Relaxed structures from a DFT study of interstitial Be at the Sb core of the 90° Shockley partial in GaSb (F-43m)

They can include metastable forms and reference structures, such as a clean host or a free molecule. Learned potentials proposed many of the starting structures, and made any amorphous part.

The defect in the dipole's cell (BeGa288Sb288, charge -3, net moment 1 μB), relaxed in r2SCAN:
577
Lattice="21.2393 -21.3152 0.0118 23.7565 21.3152 -0.032 0 0 17.3492" pbc="T T T"
Sb 22.118 -18.213 0.023
Ga 24.59 -17.309 0.015
Sb 16.961 -14.664 0.006
Sb 24.485 -14.652 0.007
Ga 19.468 -13.768 0.01
Sb 11.875 -11.131 0.005
Sb 19.439 -11.103 0.005
Ga 21.948 -10.215 0.003
Sb 21.986 -7.556 0.006
Ga 24.494 -6.657 0.003
Ga 31.924 -6.69 0.004
Ga 9.31 -6.632 0.005
Sb 31.957 -4.056 -0.007
Sb 9.222 -3.965 0.011
Sb 24.614 -4.002 0.01
Ga 4.17 -3.104 0.016
Ga 19.655 -3.122 0.002
Ga 27.125 -3.093 -0.001
Sb 20.002 -0.474 0.002
Sb 41.402 -0.477 -0.009
Sb 27.436 -0.45 0.009
Ga 22.521 0.44 -0.004
Sb 38.328 3.023 -0.005
Sb 22.84 3.089 -0.006
Sb 15.505 3.231 -0.007
Ga 33.033 3.855 -0.02
Ga 17.983 4.049 -0.007
Ga 25.366 3.994 -0.011
Ga 40.82 3.985 -0.008
Sb 18.059 6.681 -0.015
Sb 25.492 6.655 -0.013
Ga 28.013 7.545 -0.015
Ga 35.613 7.479 -0.024
Ga 20.546 7.551 -0.013
Sb 20.58 10.194 -0.017
Sb 28.059 10.209 -0.019
Ga 23.065 11.1 -0.018
Ga 30.578 11.096 -0.024
Sb 23.039 13.752 -0.02
Sb 30.559 13.765 -0.026
Ga 25.528 14.651 -0.019
Sb 25.437 17.306 -0.018
Ga 20.426 18.176 -0.029
Ga 34.459 -3.274 0.054
Sb 3.827 -0.446 0.117
Ga 8.611 0.431 0.072
Ga 1.3 0.452 0.074
Sb 34.886 -0.677 0.324
Ga 14.933 0.672 0.342
Ga 12.65 0.665 1.341
Sb 13.228 -3.874 1.997
Sb 37.528 -0.649 1.984
Sb 11.867 3.156 2.019
Sb 28.189 -14.613 2.15
Sb 30.626 -11.08 2.138
Ga 13.173 -6.566 2.087
Ga 38.009 -3.246 2.122
Ga 15.854 -3.059 2.139
Ga 29.167 3.977 2.137
Ga 7.03 4.062 2.12
Ga 14.277 4.149 2.126
Sb 36.868 6.522 2.143
Sb 29.271 6.65 2.147
Ga 31.817 7.512 2.134
Ga 9.414 7.608 2.092
Sb 16.856 10.185 2.147
Sb 31.857 10.203 2.139
Ga 19.336 11.074 2.146
Sb 19.304 13.714 2.136
Ga 21.774 14.628 2.144
Sb 21.676 17.277 2.137
Ga 24.14 18.188 2.142
Sb 18.363 -18.225 2.188
Ga 20.851 -17.312 2.188
Sb 20.738 -14.656 2.177
Ga 15.633 -13.83 2.173
Ga 23.232 -13.761 2.172
Sb 15.642 -11.135 2.164
Sb 23.2 -11.105 2.169
Ga 33.121 -10.251 2.156
Ga 10.62 -10.187 2.175
Ga 18.164 -10.228 2.176
Ga 25.69 -10.195 2.169
Sb 18.208 -7.553 2.184
Sb 33.114 -7.626 2.166
Sb 10.637 -7.485 2.169
Sb 25.727 -7.544 2.169
Ga 35.612 -6.842 2.18
Ga 20.737 -6.671 2.177
Ga 28.224 -6.648 2.159
Sb 35.596 -4.24 2.212
Sb 5.475 -3.973 2.189
Sb 20.863 -4.008 2.188
Sb 28.331 -3.997 2.165
Ga 23.393 -3.104 2.177
Ga 30.836 -3.111 2.177
Ga 7.98 -3.025 2.227
Sb 23.681 -0.451 2.193
Sb 31.082 -0.461 2.161
Sb 16.399 -0.441 2.237
Ga 18.889 0.433 2.197
Ga 42.534 0.439 2.174
Ga 26.22 0.456 2.168
Sb 34.236 2.989 2.192
Sb 4.599 3.1 2.171
Sb 19.136 3.089 2.162
Sb 26.6 3.103 2.157
Ga 36.891 3.798 2.151
Ga 21.633 3.987 2.165
Sb 21.758 6.643 2.156
Sb 14.345 6.76 2.154
Ga 16.844 7.556 2.153
Ga 24.258 7.55 2.155
Sb 24.307 10.209 2.152
Ga 26.811 11.11 2.15
Sb 26.798 13.772 2.15
Ga 29.305 14.677 2.151
Sb 23.806 20.846 2.167
Ga 5.125 0.461 2.262
Sb 7.709 -0.358 2.417
Ga 33.596 0.375 2.36
Sb 12.666 -0.386 3.869
Ga 12.083 -2.984 4.221
Ga 10.667 4.115 4.219
Sb 10.653 6.743 4.242
Sb 22.127 -18.211 4.349
Ga 24.6 -17.302 4.349
Sb 16.937 -14.704 4.338
Sb 24.484 -14.65 4.34
Ga 19.449 -13.793 4.343
Ga 26.961 -13.745 4.332
Sb 11.874 -11.138 4.341
Sb 19.433 -11.127 4.338
Sb 26.924 -11.094 4.332
Ga 14.382 -10.188 4.322
Ga 21.943 -10.228 4.337
Ga 29.407 -10.197 4.315
Sb 21.99 -7.568 4.337
Sb 29.427 -7.556 4.327
Sb 14.406 -7.49 4.297
Ga 24.496 -6.656 4.335
Ga 31.921 -6.699 4.333
Ga 16.95 -6.628 4.35
Ga 9.394 -6.515 4.347
Sb 31.984 -4.062 4.341
Sb 39.238 -4.099 4.306
Sb 24.624 -4.001 4.338
Ga 4.132 -3.12 4.343
Ga 27.135 -3.093 4.333
Sb 3.783 -0.46 4.349
Sb 41.286 -0.49 4.296
Sb 27.418 -0.442 4.341
Ga 38.677 0.3 4.272
Ga 1.272 0.451 4.335
Ga 29.943 0.454 4.342
Sb 38.262 2.968 4.307
Sb 15.425 3.097 4.271
Sb 22.845 3.092 4.334
Sb 30.379 3.096 4.334
Sb 8.204 3.228 4.322
Ga 32.973 3.948 4.339
Ga 40.771 3.94 4.312
Ga 17.915 3.972 4.325
Ga 25.371 4.004 4.324
Sb 18.033 6.624 4.319
Sb 33.051 6.624 4.326
Sb 25.503 6.667 4.322
Ga 20.523 7.521 4.323
Ga 35.606 7.469 4.314
Ga 13.126 7.607 4.323
Ga 28.027 7.564 4.315
Sb 13.121 10.226 4.322
Sb 20.563 10.172 4.314
Sb 28.083 10.235 4.316
Ga 15.628 11.027 4.326
Ga 23.05 11.082 4.319
Ga 30.608 11.14 4.308
Sb 15.614 13.643 4.332
Sb 23.022 13.736 4.313
Sb 30.625 13.828 4.311
Ga 18.067 14.583 4.306
Ga 25.51 14.635 4.314
Sb 25.407 17.29 4.31
Ga 20.43 18.181 4.301
Sb 17.038 -3.953 4.362
Sb 9.423 -3.802 4.354
Ga 34.457 -3.192 4.362
Ga 19.61 -3.103 4.35
Sb 34.921 -0.602 4.414
Sb 19.943 -0.453 4.431
Ga 15.149 0.423 4.389
Ga 22.478 0.444 4.377
Ga 8.81 0.666 4.691
Ga 11.085 0.657 5.696
Ga 42.548 0.427 6.448
Sb 11.817 3.149 6.367
Ga 9.423 7.586 6.431
Sb 18.351 -18.237 6.504
Ga 20.842 -17.323 6.512
Sb 20.733 -14.664 6.511
Sb 28.185 -14.608 6.515
Ga 15.625 -13.839 6.499
Ga 23.229 -13.768 6.51
Sb 15.639 -11.144 6.485
Sb 23.195 -11.109 6.507
Sb 30.631 -11.094 6.475
Ga 10.62 -10.193 6.509
Ga 18.162 -10.243 6.502
Ga 25.687 -10.198 6.497
Ga 33.116 -10.235 6.497
Sb 18.215 -7.571 6.498
Sb 33.115 -7.614 6.501
Sb 10.635 -7.492 6.514
Sb 25.722 -7.545 6.504
Ga 35.611 -6.817 6.505
Ga 20.74 -6.682 6.502
Ga 13.168 -6.572 6.486
Ga 28.22 -6.648 6.496
Sb 35.613 -4.212 6.501
Sb 5.443 -4.008 6.5
Sb 20.87 -4.021 6.501
Sb 28.322 -3.996 6.507
Sb 13.217 -3.878 6.477
Ga 38.037 -3.223 6.485
Ga 7.935 -3.056 6.5
Ga 23.398 -3.114 6.503
Ga 30.826 -3.119 6.506
Sb 37.549 -0.641 6.477
Sb 23.712 -0.463 6.514
Sb 31.1 -0.469 6.525
Ga 33.633 0.363 6.493
Ga 26.215 0.468 6.497
Sb 34.218 2.996 6.505
Sb 4.594 3.112 6.507
Sb 19.111 3.08 6.503
Sb 26.586 3.113 6.502
Ga 36.88 3.778 6.481
Ga 14.301 4.012 6.458
Ga 21.623 3.975 6.5
Ga 29.136 4.006 6.498
Ga 7.037 4.072 6.516
Sb 36.863 6.508 6.48
Sb 21.751 6.636 6.494
Sb 14.326 6.661 6.475
Sb 29.259 6.671 6.495
Ga 16.819 7.515 6.488
Ga 24.255 7.538 6.494
Ga 31.797 7.548 6.491
Sb 16.851 10.15 6.492
Sb 24.301 10.198 6.488
Sb 31.848 10.226 6.487
Ga 19.331 11.055 6.483
Ga 26.806 11.092 6.487
Sb 19.309 13.697 6.472
Sb 26.782 13.753 6.481
Ga 21.776 14.628 6.48
Ga 29.287 14.648 6.476
Sb 21.684 17.281 6.47
Ga 24.149 18.195 6.479
Sb 23.853 20.859 6.481
Ga 15.807 -3.018 6.555
Sb 7.354 -0.438 6.605
Ga 18.653 0.439 6.595
Ga 4.877 0.45 6.553
Sb 16.053 -0.355 6.743
Sb 11.08 -0.416 8.198
Ga 11.716 -3.012 8.546
Ga 38.874 0.34 8.537
Ga 29.408 -10.196 8.643
Sb 14.441 -7.543 8.631
Sb 39.257 -4.13 8.642
Sb 34.914 -0.631 8.615
Sb 41.405 -0.487 8.628
Sb 38.299 2.973 8.631
Ga 40.794 3.961 8.639
Ga 10.68 4.097 8.554
Sb 10.643 6.725 8.6
Ga 35.605 7.465 8.649
Ga 13.126 7.576 8.638
Sb 13.121 10.204 8.643
Ga 18.077 14.557 8.646
Sb 25.43 17.306 8.647
Ga 20.44 18.17 8.639
Sb 22.118 -18.216 8.683
Ga 24.589 -17.311 8.683
Sb 16.943 -14.687 8.67
Sb 24.485 -14.654 8.677
Ga 19.454 -13.781 8.678
Ga 26.949 -13.714 8.671
Sb 11.873 -11.14 8.68
Sb 19.43 -11.115 8.677
Sb 26.918 -11.074 8.668
Ga 14.393 -10.227 8.657
Ga 21.941 -10.222 8.675
Sb 21.979 -7.562 8.678
Sb 29.428 -7.556 8.661
Ga 16.978 -6.666 8.67
Ga 24.487 -6.661 8.674
Ga 31.923 -6.703 8.67
Ga 9.308 -6.632 8.682
Sb 31.981 -4.068 8.67
Sb 9.221 -3.965 8.687
Sb 17.102 -4.002 8.667
Sb 24.605 -4.004 8.68
Ga 34.466 -3.236 8.664
Ga 4.165 -3.107 8.685
Ga 19.655 -3.123 8.677
Ga 27.115 -3.098 8.673
Sb 20.005 -0.475 8.681
Sb 27.364 -0.443 8.679
Ga 1.281 0.446 8.713
Ga 8.61 0.43 8.746
Ga 22.525 0.44 8.682
Ga 29.87 0.465 8.652
Sb 8.265 3.11 8.654
Sb 22.84 3.09 8.674
Sb 30.367 3.097 8.672
Sb 15.508 3.232 8.67
Ga 32.963 3.948 8.655
Ga 17.987 4.049 8.671
Ga 25.366 3.995 8.681
Sb 33.048 6.626 8.663
Sb 18.062 6.68 8.665
Sb 25.492 6.655 8.67
Ga 28.015 7.542 8.675
Ga 20.548 7.556 8.662
Sb 20.578 10.2 8.658
Sb 28.058 10.207 8.664
Ga 15.621 11.029 8.657
Ga 23.064 11.101 8.657
Ga 30.576 11.093 8.666
Sb 15.609 13.651 8.659
Sb 23.035 13.753 8.651
Sb 30.558 13.763 8.656
Ga 25.525 14.651 8.652
Sb 3.814 -0.449 8.775
Ga 14.935 0.674 9.018
Ga 12.652 0.666 10.017
Sb 13.229 -3.875 10.671
Ga 33.416 0.423 10.702
Sb 11.867 3.158 10.695
Sb 18.367 -18.219 10.838
Ga 20.855 -17.312 10.848
Sb 20.74 -14.656 10.843
Sb 28.19 -14.611 10.822
Ga 15.637 -13.837 10.844
Ga 23.233 -13.763 10.842
Sb 15.642 -11.14 10.835
Sb 23.197 -11.107 10.84
Sb 30.632 -11.074 10.81
Ga 18.164 -10.231 10.849
Ga 25.687 -10.199 10.841
Ga 33.13 -10.241 10.825
Sb 33.126 -7.614 10.835
Sb 10.637 -7.486 10.843
Sb 25.718 -7.55 10.841
Ga 35.622 -6.794 10.838
Ga 28.214 -6.658 10.83
Ga 13.174 -6.567 10.76
Sb 35.627 -4.177 10.836
Sb 28.311 -4.007 10.839
Ga 38.085 -3.258 10.834
Ga 30.821 -3.156 10.84
Ga 15.856 -3.059 10.814
Sb 37.97 -0.616 10.82
Sb 30.963 -0.492 10.84
Ga 42.56 0.45 10.807
Sb 34.239 2.993 10.811
Sb 4.596 3.102 10.841
Sb 19.137 3.087 10.841
Ga 36.929 3.773 10.808
Ga 21.634 3.988 10.846
Ga 7.029 4.063 10.792
Ga 14.277 4.151 10.801
Sb 36.871 6.505 10.815
Sb 21.758 6.644 10.833
Sb 29.272 6.647 10.847
Sb 14.345 6.761 10.831
Ga 9.416 7.613 10.764
Ga 16.844 7.558 10.834
Ga 24.257 7.551 10.837
Sb 16.858 10.186 10.833
Sb 24.306 10.211 10.829
Sb 31.857 10.2 10.836
Ga 19.339 11.071 10.83
Ga 26.809 11.113 10.831
Sb 19.311 13.71 10.827
Sb 26.794 13.775 10.826
Ga 21.778 14.63 10.821
Ga 29.302 14.68 10.829
Sb 21.682 17.28 10.815
Ga 24.145 18.188 10.814
Sb 23.823 20.848 10.824
Ga 10.621 -10.189 10.851
Sb 18.208 -7.554 10.857
Ga 20.737 -6.672 10.851
Sb 5.47 -3.97 10.863
Sb 20.864 -4.008 10.862
Ga 23.395 -3.104 10.856
Ga 7.975 -3.024 10.9
Sb 23.689 -0.452 10.882
Sb 16.4 -0.441 10.914
Ga 18.892 0.431 10.876
Ga 5.111 0.46 10.927
Ga 26.23 0.455 10.889
Sb 26.6 3.102 10.854
Ga 29.167 3.974 10.874
Ga 31.818 7.508 10.859
Be 35.655 -0.433 10.983
Sb 7.698 -0.357 11.088
Sb 12.664 -0.387 12.542
Ga 12.082 -2.984 12.894
Sb 15.423 3.097 12.946
Ga 10.665 4.12 12.893
Sb 10.653 6.749 12.917
Sb 22.119 -18.208 13.021
Ga 24.595 -17.305 13.021
Sb 16.97 -14.669 13.011
Sb 24.479 -14.654 13.012
Ga 19.476 -13.772 13.013
Ga 26.957 -13.753 13.005
Sb 11.878 -11.139 13.012
Sb 19.446 -11.11 13.011
Sb 26.915 -11.105 13.005
Ga 14.387 -10.186 12.993
Ga 21.954 -10.219 13.011
Ga 29.397 -10.215 12.987
Sb 21.995 -7.561 13.012
Sb 29.403 -7.581 13
Sb 14.409 -7.488 12.969
Ga 24.5 -6.653 13.011
Ga 31.892 -6.739 12.998
Ga 16.953 -6.626 13.023
Ga 9.394 -6.513 13.021
Sb 31.915 -4.118 13.027
Sb 39.263 -4.097 13.027
Sb 17.041 -3.952 13.036
Sb 24.628 -4 13.014
Sb 9.421 -3.8 13.027
Ga 34.391 -3.285 12.981
Ga 4.131 -3.115 13.018
Ga 19.615 -3.102 13.026
Ga 27.138 -3.093 13.022
Sb 34.285 -0.657 13.014
Sb 3.78 -0.455 13.024
Sb 27.474 -0.452 13.039
Sb 41.473 -0.463 13.02
Ga 38.979 0.425 12.996
Ga 1.268 0.455 13.011
Sb 30.424 3.037 13.036
Sb 38.339 3.036 12.988
Sb 22.846 3.092 13.015
Sb 8.201 3.232 12.996
Ga 33.042 3.838 13.047
Ga 17.913 3.971 13.001
Ga 25.372 4.002 13.019
Ga 40.835 3.985 12.978
Sb 18.032 6.623 12.997
Sb 33.085 6.553 13.023
Sb 25.502 6.666 13.004
Ga 20.522 7.519 13
Ga 35.62 7.467 12.988
Ga 13.126 7.616 12.998
Ga 28.025 7.566 13.006
Sb 13.122 10.238 12.997
Sb 20.565 10.169 12.994
Sb 28.083 10.237 12.996
Ga 15.623 11.057 13
Ga 23.049 11.085 12.996
Ga 30.608 11.144 12.995
Sb 15.61 13.683 13.003
Sb 23.024 13.74 12.99
Sb 30.623 13.832 12.99
Ga 18.08 14.582 13.003
Ga 25.51 14.641 12.991
Sb 25.407 17.296 12.988
Ga 20.455 18.185 12.993
Sb 19.949 -0.453 13.11
Ga 15.146 0.423 13.063
Ga 22.486 0.442 13.065
Ga 30.046 0.373 13.181
Ga 8.803 0.668 13.362
Ga 11.081 0.658 14.367
Sb 11.814 3.151 15.04
Sb 13.217 -3.878 15.15
Sb 37.789 -0.496 15.119
Ga 14.297 4.014 15.131
Sb 14.323 6.665 15.149
Ga 9.425 7.593 15.107
Sb 18.365 -18.217 15.198
Ga 20.854 -17.313 15.195
Sb 20.741 -14.655 15.189
Sb 28.186 -14.604 15.19
Ga 15.687 -13.776 15.177
Ga 23.235 -13.764 15.186
Sb 15.667 -11.099 15.161
Sb 23.197 -11.106 15.183
Sb 30.635 -11.085 15.151
Ga 10.622 -10.194 15.18
Ga 18.187 -10.215 15.178
Ga 25.687 -10.199 15.172
Ga 33.122 -10.218 15.174
Sb 18.228 -7.551 15.174
Sb 33.115 -7.593 15.177
Sb 10.636 -7.493 15.186
Sb 25.721 -7.548 15.18
Ga 35.607 -6.761 15.175
Ga 20.753 -6.67 15.179
Ga 28.217 -6.653 15.174
Ga 13.169 -6.572 15.16
Sb 35.576 -4.135 15.177
Sb 5.442 -4.001 15.176
Sb 20.88 -4.013 15.177
Sb 28.325 -4.009 15.187
Ga 37.993 -3.16 15.152
Ga 7.936 -3.053 15.175
Ga 23.41 -3.109 15.182
Ga 15.807 -3.018 15.229
Ga 30.798 -3.05 15.182
Sb 23.738 -0.461 15.194
Sb 31.45 -0.506 15.239
Ga 35.269 0.412 15.244
Ga 4.873 0.454 15.232
Ga 26.255 0.453 15.189
Ga 42.621 0.459 15.198
Sb 34.49 2.999 15.197
Sb 4.589 3.115 15.184
Sb 19.107 3.077 15.177
Sb 26.612 3.104 15.179
Ga 37.019 3.929 15.172
Ga 21.617 3.974 15.174
Ga 29.175 3.987 15.181
Ga 7.034 4.075 15.192
Sb 21.749 6.634 15.169
Sb 36.937 6.61 15.158
Sb 29.272 6.656 15.169
Ga 16.815 7.522 15.159
Ga 24.25 7.541 15.168
Ga 31.816 7.518 15.165
Sb 16.847 10.16 15.161
Sb 24.3 10.201 15.162
Sb 31.857 10.206 15.159
Ga 19.332 11.05 15.162
Ga 26.803 11.099 15.161
Sb 19.317 13.691 15.16
Sb 26.782 13.759 15.156
Ga 21.782 14.63 15.161
Ga 29.285 14.657 15.151
Sb 21.695 17.284 15.163
Ga 24.159 18.198 15.167
Sb 23.899 20.866 15.192
Sb 7.351 -0.435 15.28
Ga 18.649 0.437 15.268
Sb 16.05 -0.356 15.416
Sb 11.079 -0.415 16.87
Ga 11.717 -3.012 17.219
Ga 29.994 0.373 17.245
Ga 10.68 4.099 17.229
Ga 26.95 -13.712 17.348
Sb 26.92 -11.072 17.344
Ga 14.397 -10.219 17.334
Ga 29.41 -10.194 17.32
Sb 29.432 -7.554 17.338
Sb 14.443 -7.537 17.307
Ga 16.98 -6.662 17.346
Sb 39.23 -4.097 17.301
Sb 17.103 -3.999 17.342
Ga 38.886 0.382 17.325
Sb 30.417 3.038 17.327
Sb 8.264 3.112 17.329
Sb 33.078 6.566 17.314
Sb 10.643 6.727 17.275
Ga 13.125 7.581 17.313
Sb 13.119 10.21 17.319
Ga 15.617 11.043 17.323
Sb 15.599 13.67 17.325
Ga 18.065 14.581 17.31
